Calculated properties

Task: estimate the hybrid DFT (HSE06) result for Mn2SbO2(AsO4) (space group Pnma).
Answer: calculated E_g 3.56 eV

Task: estimate the DFT (r2SCAN) result for WFe2 (space group I4/mmm).
Answer: total magnetic moment per atom 1.38 μB/atom

Q: What does DFT (r2SCAN) give for KV3Se3 (space group P2_1/m) (remark: the magnetic order is undecided)?
A: The total magnetic moment per atom is 0.00 μB/atom.

Task: estimate the DFT (r2SCAN) result for the (310) surface plane of CaMn3V4O12 (space group Im-3).
Answer: surface energy per unit area 1.44 J/m²

Task: estimate the r²SCAN+rVV10 result for Mg3O2(OH)2 (space group P-3m1).
Answer: bulk modulus B_0 90 GPa

Task: estimate the DFT (r2SCAN) result for Rb2NaBiF6 (space group Fm-3m).
Answer: bulk modulus B_0 39 GPa

Q: What does DFT (r2SCAN) give for MoCoB (space group Pnma)?
A: The shear modulus of elasticity is 195 GPa and the Young's modulus E is 489 GPa.

Q: What does DFT (r2SCAN) give for the (114) surface plane of Li2CaSiO4 (space group I-42m)?
A: The surface energy per unit area is 1.30 J/m².

Q: What does hybrid DFT (HSE06) give for LuCrO3 (space group Pnma)?
A: The calculated E_g^dir is 4.52 eV and the calculated E_gap with SO coupling is 4.44 eV.

Q: What does DFT (r2SCAN) give for Li2HgGeSe4 (space group I-42m)?
A: The bulk modulus B_0 is 37 GPa.

Task: estimate the AMSET (on r²SCAN's bands) result for Cu2SiTe3 (space group Cc).
Answer: electron mobility in the cell 600.8 cm² V⁻¹ s⁻¹ and hole mobility (μ_h) of the cell's absorber 1088.2 cm² V⁻¹ s⁻¹

Q: What does hybrid DFT (HSE06) give for ZrS3 (space group P2_1/m)?
A: The calculated E_g is 1.94 eV.
In experiments on ZrS3 (P21/m), the optical gap is 2.08 eV (ZrSe3 type, single crystal, indirect exciton gap, E perpendicular to b, optical absorption).

Task: estimate the DFT (r2SCAN) result for Ca3VN3 (space group Cmcm).
Answer: formation energy from the elements -1.26 eV per atom

Q: What does DFT (r2SCAN) give for SrZn2N2 (space group P-3m1)?
A: The formation energy from the elements is -0.43 eV per atom.

Task: estimate the hybrid DFT (HSE06) result for BiScO3 (space group R3c).
Answer: calculated E_g^dir 4.49 eV, theoretical density 7.19 g/cm3 and decomposition energy (negative if stable) 37 meV per atom

Task: estimate the r²SCAN+rVV10 result for the (114) surface plane of MgRuSn4 (space group I4/mcm).
Answer: surface energy per unit area 0.95 J/m²

Q: What does r²SCAN+rVV10 give for the (102) surface plane of chalcopyrite CuGaTe2?
A: The surface energy per unit area is 0.54 J/m².

Task: estimate the DFT (r2SCAN) result for C14 FeBe2 (space group P6_3/mmc).
Answer: bulk modulus B_0 155 GPa

Q: What does DFT (HSE06) give for NiAsO3 (space group P1)?
A: The bandgap of the HSE06 calculation used as input to G0W0 is 4.19 eV.

Task: estimate the r²SCAN+U result for Li3NiO3 (space group Pnnm).
Answer: cell volume per atom 9.6 Å³ per atom

Q: What does hybrid DFT (HSE06) give for cubic antiperovskite Sr3PN?
A: The calculated E_g is 1.33 eV.

Task: estimate the DFT (r2SCAN) result for LaSnF7 (space group P2_1/c).
Answer: formation energy from the elements -3.52 eV per atom

Task: estimate the r²SCAN+U result for Li3V5O10 (space group P-1).
Answer: shear modulus of elasticity 69 GPa and Young's modulus E 167 GPa

Task: estimate the r²SCAN+rVV10 result for CuBeGaSe3 (space group Cm).
Answer: O2 uptake by weight in the first reaction step 4.2 %